Simulation summary

When a sheet of NbMo4SSe9 is calculated with DFT-HSE06 (remark: doubtful), the work function φ is 5.7 eV.

We ran PET-OMat-S (machine-learned potential) on a Te_Cl center (site 3 of 4) in triclinic SrCl₄ in P-1 (1 in 24) and found that its energy of substitution is 0.8 eV.

We ran DFT-r2SCAN on hexagonal Pt₂Si₃ in P6₃/mmc and found that its volume is 16 Å3/atom.

When orthorhombic TiV₂WN₂(010) in Imm2 (4.2 Å film) is calculated with MACE-MPA-0 (machine-learned potential), the γ_surf is 1.8 J/m^2.

We ran MACE-MPA-0 (machine-learned potential) on a Ni_Pd⁰ center in cubic ScPdNi₄ in F-43m (24-atom cell, from the pure elements) and found that its E_f is 0.8 eV.

We ran DFT-PBEsol on a Ni_Fe⁰ center (site 3 of 3) in orthorhombic Fe₃PtNi₄ in Pmmm (32-atom cell) and found that its near-Fermi-level density of states (DOS, window half-width ≈ 0.4 eV) is 0.963 states/eV per atom, its DOS spin polarization near EF is -47.84 %, its net spin magnetic moment per cell is 42.21 Bohr magnetons and its highest spin magnetic moment among all atomic sites is 2.892 Bohr magnetons.

We ran DFT (LDA) on the (100) surface of WMo2Ge4Si2 in Fmm2 (9.2 Å film) and found that its calculated energy band gap is 0.0 eV.

When monoclinic CuZrF₆(001) in C2/m (12.4 Å film) is calculated with CHGNet 0.3.0+D3(BJ) (machine-learned potential), the γ_surf is 0.3 J/m^2.

When tetragonal LaGaAl₃(100) in I4mm (8.5 Å film) is calculated with DFT-r2SCAN, the work function φ is 3.8 eV.

We ran DFT-PBEsol on cubic Cu₄ICl₃ in P-43m and found that its volume is 20 Å3/atom.

When the (10-10) surface of CeSn in P63/mmc (15.1 Å film) is calculated with DFT-r2SCAN, the average nearest-neighbor distance is 2.994 Å, the extent of the slab's atomic coordinates along the surface normal is 12.34 Å and the closest atom–atom distance is 2.736 Å.

When a sheet of TiSn2S6 in R-3 (1 layer) is calculated with MACE-MPA-0 (machine-learned potential) (remark: doubtful: it includes the strain energy of another functional's geometry), the formation energy per atom is -0.6 eV/atom.

When monoclinic Ag₄TiSiTe₆ in Cm is calculated with DFT-r2SCAN, the volume is 31 Å3/atom.

When orthorhombic Mg₂ZnCdS₃Se in Amm2 is calculated with DFT-PBEsol, the polycrystalline P-wave velocity is 4.856 km/s, the transverse elastic wave velocity in the polycrystal is 2.333 km/s and the Debye temperature from elastic constants is 274.5 K.

When hexagonal ScCu₃Ga₂ in P6₃/mmc is calculated with DFT-HSE06, the calculated energy band gap is 0.0 eV.

We ran DFT-PBEsol on Hg substituting for Al (next to 2 Ni and 6 Ru) in Ru6NiAl7 in R-3 (1 in 14) and found that its energy of substitution is 2.9 eV.

We ran DFT-r2SCAN on rhombohedral SrAu₃(11-20) in R-3m (4.7 Å film) and found that its work function φ is 4.7 eV.

We ran DFT-r2SCAN on a Zr_Y center (site 1 of 4) in monoclinic Y₆ScInN₈ in P2/m (1 in 12) and found that its length of lattice vector a is 5.893 Å, its lattice constant b is 3.396 Å, its c lattice constant is 11.19 Å, its mean distance between the dopant and its 6 nearest neighbours is 2.295 Å and its change in cell volume per atom is -1.448 %.

When tetragonal TiGaAl in I4₁/amd is calculated with DFT-r2SCAN, the near-Fermi-level density of states (DOS, window half-width ≈ 0.4 eV) is 0.413 states/eV per atom.

When trigonal YbAl₂Ge₂(0001) in P-3m1 (6.7 Å film) is calculated with MGGAC (remark: 4f levels left out), the valence band maximum below the vacuum level is 4.8 eV.

When rhombohedral KCrSeTe(11-20) in R3m (7.9 Å film) is calculated with DFT-r2SCAN, the average nearest-neighbor distance is 2.702 Å, the extent of the slab's atomic coordinates along the surface normal is 6.826 Å and the closest atom–atom distance is 2.419 Å.

We ran DFT (LDA) on tetragonal GeC₃ in P-4m2 and found that its volume is 8 Å3/atom.

When a Ni_Cu center in tetragonal Sr₂CuCrO₃S in P4/nmm (25% Ni) is calculated with DFT-HSE06 (remark: doubtful: the run may have ended in a false, metastable or unconverged electronic or spin state), the calculated maximum gap around the Fermi energy is 1.102 eV and the calculated HOMO-LUMO gap is 0.000 eV.

When a Sb_Ni center in LiNbO3-type NiTiO₃ (1 in 8) is calculated with r2SCAN+rVV10 (remark: not the ground state), the energy of substitution is 2.8 eV.